Simulation summary

the H-transfer step from adsorbed CH<sub>2</sub>CH to the Ru(10-11) surface, CH<sub>2</sub>CH* → CH<sub>2</sub>C* + H* was studied in RPBE//rev-vdW-DF2 (remark: not checked against measurements), where its ΔE<sub>rxn</sub> (species adsorbed separately) equals -0.53 eV.
Within optB88-vdW//rev-vdW-DF2, the reaction MoO2Br2* + H* → MoO2Br* + HBr* on Mo(321) (remark: this method puts whole depositions too far uphill) is found to have a ΔE<sub>rxn</sub> (species adsorbed separately) of 2.15 eV.